Calculated properties

Crystal & Space group & Theory & Heat of formation [eV/atom] & expt. \\
\hline
MnO$_{2}$ & C2/m & DFT (PBE) & -1.66 & MnO2 (β, P42/mnm): formation enthalpy -520 kJ/mol (298.15 K) \\
AgZnPS$_{4}$ & I$\bar{4}$ & r2SCAN meta-GGA & -0.47 & - \\
Co$_{2}$Ni$_{3}$Ga$_{6}$ & P4/mmm & r2SCAN meta-GGA & -0.29 & - \\
HfTiMn$_{2}$Al$_{2}$ & Imm2 & r2SCAN meta-GGA & -0.36 & - \\
LaMnOsO$_{6}$ & P312 & r2SCAN meta-GGA & -2.23 & - \\
LiMn$_{2}$Ir$_{4}$Ga & R$\bar{3}$m & r2SCAN meta-GGA & -0.40 & - \\
Nb$_{4}$ReN$_{3}$H$_{2}$ & P$\bar{6}$m2 & r2SCAN meta-GGA & -0.81 & - \\
UFeSi$_{2}$ & P2$_{1}$/m & DFT (PBE) & -0.47 & - \\
Y$_{4}$Ni$_{2}$TlGe$_{4}$ & C2/m & r2SCAN meta-GGA & -0.81 & - \\
K$_{4}$Cr$_{3}$O$_{6}$Br$_{7}$ & P$\bar{1}$ & r2SCAN meta-GGA & -1.66 & - \\
KLiP$_{2}$O$_{6}$ & P2$_{1}$ & r2SCAN meta-GGA & -2.43 & - \\
AgAsS$_{2}$ & P2$_{1}$/c & DFT (PBE) & -0.12 & - \\
CaLaNi2Sb2 & P63/mmc & r2SCAN meta-GGA & -0.85 & - \\
K$_{3}$MnS$_{4}$ & Fmm2 & DFT (PBE) & -0.91 & - \\
Co$_{2}$Ge & Pnma & DFT (PBE) & -0.13 & - \\
TiVC$_{2}$ & P6$_{3}$/mmc & r2SCAN meta-GGA & -0.71 & - \\